{"formula": "4H-SiC", "case": "gold on the silicon site, 4H phase, h site of the Si sublattice, -1 charge state, spin moment 2 μB", "xc": "r2SCAN", "d(Au–C) to the closest C atom [Å]": 2.12, "d(Au–C) for the 2nd–4th nearest C atoms [Å]": 2.14}